crystal & system & method & remark & difference in gas-referenced transition-state energy between the covered and clean surfaces (covered − clean) [eV] \\
\hline
the reaction Rh(Me-amd)(CO)2* → Rh(CO)2* + Me-amd* on Rh(111) precovered with 10.2 Si per nm² & 1.57 nm² cell, Me-amd: N,N'-dimethylacetamidinate & RPBE//rev-vdW-DF2 & the surface itself rearranges; it binds differently on the clean surface & -1.09 \\
adsorbed SiH₃CH₃ → adsorbed SiH₂CH₃ + adsorbed H on Ni/Si-terminated NiSi(111) bearing 1.9 acac ligands per nm² & 1.54 nm² cell, acac: acetylacetonate & rev-vdW-DF2 & this method missed its lab check on clean surfaces' barriers; the clean surface's cell may differ in width; it binds differently on the clean surface & 0.04 \\
surface reaction HCHO_ads → HCO_ads + H_ads on Mo(110) with 2.9 × 10¹⁴ cm⁻² of preadsorbed (CH₃)₃CN & cell cross-section 1.75 nm^2 & r2SCAN+rVV10//rev-vdW-DF2 & the same calculation in rev-vdW-DF2 missed its lab check on clean surfaces' barriers; the clean surface's cell may differ in width & 0.21 \\
elementary step Ni(CH₂CHCH₂)₂* → Ni(CH₂CHCH₂)(CH₂CHCH)* + H* on δ-phase Ni₂Si(100) in the b < a < c axis setting (Ni termination) with I pre-adsorbed at 4.8 per nm² & cell cross-section 1.05 nm^2 & RPBE//rev-vdW-DF2 & it binds differently on the clean surface & 2.94 \\
reaction RuCp2* → Ru(cyclo[CCHCHCHCH])(Cp)* + H* on Ru(10-15) precovered with 11.8 H per nm² & cell cross-section 1.69 nm^2 & r2SCAN+rVV10//rev-vdW-DF2 & the same calculation in rev-vdW-DF2 missed its lab check on clean surfaces' barriers; it binds differently on the clean surface & 1.60 \\
reaction Ir(Me-amd)(CO)2* → Ir(CO)2* + Me-amd* on Ir(111) precovered with 23.0 B per nm² & 1.61 nm² cell, Me-amd: N,N'-dimethylacetamidinate & r2SCAN+rVV10//rev-vdW-DF2 & the same calculation in rev-vdW-DF2 missed its lab check on clean surfaces' barriers; the layer has a lower arrangement that the search missed; the barrier may be far too high, as the path may not begin at the reactant's lowest pose; the search may have missed a lower arrangement of the layer; DFT didn't follow the whole path; it binds differently on the clean surface & 1.53 \\
reaction Ni(CH2CHCH2)(Cp)* → Ni(cyclo[CCHCHCHCH])(CH2CHCH2)* + H* on Al/Ni-terminated NiAl(110) precovered with 12.8 Al per nm² & cell cross-section 0.94 nm^2 & RPBE//rev-vdW-DF2 & the surface itself rearranges; a lower path, on which other bonds change too, may exist; it binds differently on the clean surface & 0.07 \\
the reaction SiH4* → SiH3* + H* on Si-terminated NbSi2(10-12) precovered with 16.3 F per nm² & 1.53 nm² cell & rev-vdW-DF2 & this method missed its lab check on clean surfaces' barriers; the layer has a lower arrangement that the search missed; the surface itself rearranges; the layer rearranges into a higher form than its reference, and a lower one may exist; may include a further rebuilding of the surface; it binds differently on the clean surface & 2.19 \\
reaction Co(iPr-dad)2* → Co(iPr-dad)* + iPr-dad* on Si-terminated CoSi2(111) precovered with 2.0 N(CH3)2 per nm² & 1.49 nm² cell, iPr-dad: 1,4-diisopropyl-1,4-diazabutadiene & r2SCAN+rVV10//rev-vdW-DF2 & the same calculation in rev-vdW-DF2 missed its lab check on clean surfaces' barriers; the barrier may be too high, as the path starts above the reactants' lowest state; DFT didn't follow the whole path; it binds differently on the clean surface & 1.61 \\
Si₂Cl₆(ads) → SiCl₂SiCl₃(ads) + Cl(ads) on Si-terminated IrSi(011), axes b < a < c, at an F precoverage of 5.1 nm⁻² & cell cross-section 1.57 nm^2 & RPBE//rev-vdW-DF2 & the saddle has no imaginary mode on a rigid slab; it binds differently on the clean surface & 1.55 \\
dissociation of adsorbed Si₃H₈ into adsorbed SiH₃SiHSiH₃ and H on the Br-covered, Si-terminated TaSi₂(10-12) surface (7.9 Br nm⁻²) & cell cross-section 1.53 nm^2 & RPBE//rev-vdW-DF2 & the layer has a lower arrangement that the search missed; the surface itself rearranges; the layer rearranges into a higher form than its reference, and a lower one may exist; may include a further rebuilding of the surface; only an estimate, as no saddle converged; it binds differently on the clean surface & 2.76 \\
the reaction TiI4* + Al* → TiI3* + AlI* on Al-terminated Al3Ti(110) precovered with 17.1 Al per nm² & 1.4 nm² cell & r2SCAN+rVV10//rev-vdW-DF2 & the same calculation in rev-vdW-DF2 missed its lab check on clean surfaces' barriers; the surface itself rearranges; only an estimate, as no saddle converged & 0.94 \\